DFT results

compound  space group  case  method  density of states N(E) averaged over approximately EF ± 0.4 eV [states/eV per atom]
Sn2NiPd3Sb6  R-3  biaxially strained by +0.5% in the (10-10) plane  BEEF-vdW  0.438